PBEsol run on LaLuAl₂O₆ (space group I4̄2m, no. 121), (100) biaxial strain, ε∥ = +2.4%, ε⊥ = 0 finished: conduction-band effective mass = 0.75 mₑ